formula  symmetry  theory  result
Ga6Sn  P4/nbm, no. 125  r²SCAN  reflectance at a wavelength of 450 nm 88 %; reflectance at a wavelength of 550 nm 88 %; reflectance at a wavelength of 633 nm 87 %; reflectance at a wavelength of 650 nm 87 %
Cu4VCl6F  Cm, no. 8  r2SCAN+U  net magnetic moment μ 0.0 Bohr magnetons per atom
Ca3In12Sn  P4/mmm  r²SCAN  lightness (L*) 94; CIELAB red-green coordinate a* 0.00; b* coordinate in CIELAB colour space 2; CIE 1976 a,b chroma 2
CsSnSbSe3  P21/m, no. 11  r2SCAN+rVV10  principal component of the electric field gradient at the antimony site -4.63 ×10²¹ V/m²; asymmetry parameter η of the Sb EFG tensor 0.07; Sb quadrupolar coupling constant C_Q (absolute value) 60.8 MHz; Sb NQR frequency ν_NQR (highest line) 18.2 MHz
Ti3OsSe8  C2/m, no. 12  r2SCAN+rVV10  net magnetic moment μ 0.0 Bohr magnetons per atom
Y3RhGe3  C2/m, no. 12  r²SCAN  shear modulus G 58.4 GPa; modulus of elasticity in tension 145 GPa; Poisson's ratio 0.24; D_calc 6.57 g/cm³; bulk modulus under hydrostatic loading 94.5 GPa; Ranganathan–Ostoja-Starzewski anisotropy index 0.18
Cs2PuCl5  Pnma, no. 62  r2SCAN+U  formation energy from the elements -2.4 eV atom⁻¹
NdAuIn  P-62m, no. 189  r²SCAN  stiffness coefficient c11 130 GPa; stiffness coefficient c12 43.5 GPa; stiffness coefficient c13 82.5 GPa; stiffness coefficient c33 96.7 GPa; stiffness coefficient c44 50.4 GPa